Simulation summary

CsVS3, film with its surfaces parallel to the (100) planes, about 10 Å thick (on the ordered crystal's own axes), with O for the outermost S; MS1; magnetization M: 0.10 μB/atom
Sc3Zn4Al2(010) slab in No. 12, 8.6 Å film; BEEF-vdW (remark: doubtful: it includes the strain energy of another functional's geometry); surface energy: 1.44 J m⁻²
Ba3W2O9 in No. 167, Lu substituting for Ba, 1 in 6; r²SCAN; net μ_spin per cell: 1 μ_B; largest local magnetic moment (spin contribution): 0.202 μ_B
Sr4PtAg in No. 123, Cd substituting for Ag, 1 in 4; r²SCAN; lattice constant a: 5.354 angstrom; lattice constant c: 7.673 angstrom; doped-site bond distance d_avg, averaged over the 8 nearest neighbours: 3.393 angstrom; volume change per atom: 1.125 %
PtIn6 in No. 123, neutral vacant Pt site, 28-atom cell; LDA; density of states N(E) averaged over approximately EF ± 0.4 eV: 0.477 states/eV per atom
Ta2WN3 in No. 187, neutral vacant N site (next to 3 Ta and 3 W), 24-atom cell; r²SCAN; density of states N(E) averaged over approximately EF ± 0.4 eV: 0.233 states/eV per atom
Hf10PtSb5 in No. 5, neutral vacant Hf site (6-fold site), 32-atom cell; PBEsol; density of states N(E) averaged over approximately EF ± 0.4 eV: 0.732 states/eV per atom
FeInGaO4 in No. 74, neutral Ga-on-Fe antisite, 28-atom cell, from the pure elements; HSE06 (remark: doubtful: it includes the strain energy of another functional's geometry); energy of formation: 1.10 eV
Sr4PdZn3 in No. 25; HSE06; density of states N(E) averaged over approximately EF ± 0.4 eV: 0.582 states/eV per atom
Co5CuAl6 in No. 65; r²SCAN; density of states N(E) averaged over approximately EF ± 0.4 eV: 0.376 states/eV per atom; near-EF spin polarization: 29.92 %; largest local magnetic moment (spin contribution): 0.785 μ_B
MgRh6SiAs3 in No. 187; HSE06; elastic stiffness coefficient c33: 278.2 GPa; elastic stiffness coefficient c44: 65.60 GPa; isotropic Poisson ratio (VRH): 0.341
RbAgH2Br4 in I222, (010) surface, 12.1 Å film; r²SCAN; surface energy: 0.08 J m⁻²
pyrite-type PtP2 in Pa-3, neutral H interstitial, 24-atom cell, P-rich; PET-OMat-S+D3(BJ) (machine-learned potential); energy of formation: 1.46 eV
Co2Pt2Ni5 in No. 12; PBEsol; isotropic aggregate VP: 5.494 km s⁻¹; polycrystalline transverse sound velocity: 2.919 km s⁻¹; ΘD (elastic): 429.5 K
Ti4VAl2C3 in No. 160; r²SCAN; density of states N(E) averaged over approximately EF ± 0.4 eV: 0.390 states/eV per atom
Pd2Pt in No. 2; HSE06; density of states N(E) averaged over approximately EF ± 0.4 eV: 1.231 states/eV per atom
ordered Sn0.3125Ge0.625Si0.0625 in No. 156, neutral Sn interstitial, 48-atom cell, from the pure elements; GAM (remark: doubtful: it includes the strain energy of another functional's geometry); energy of formation: 1.88 eV
ScTl5S4 in No. 12, free-standing 2D crystal, 2 layers; HSE06; conduction band minimum below the vacuum level: 3.62 eV
VRh2Pt(100) slab in No. 40, 4.3 Å film; HISS (remark: doubtful: it includes the strain energy of another functional's geometry); surface energy: 2.26 J m⁻²
Ir8AgPtCu2 in No. 44; r²SCAN+SOC; computed Eg: 0.00 eV
T′-La2CuO4 in No. 139, vanadium substituting for Cu, 1 in 5; optB88-vdW (remark: doubtful: it includes the strain energy of another functional's geometry); energy of substitution: -3.90 eV
In4Ga2SbP5 in No. 12; r²SCAN; average distance d_avg from Sb to the 6 nearest atoms: 2.944 angstrom; average distance d_avg from P to the 6 nearest atoms: 2.713 angstrom
LaYO2Te(100) slab in No. 107, 4.0 Å film; r²SCAN+rVV10; surface energy: 0.94 J m⁻²
Ti3VC3(001) slab in No. 63, 6.5 Å film; PBEsol; density of states N(E) averaged over approximately EF ± 0.2 eV: 0.488 states/eV per atom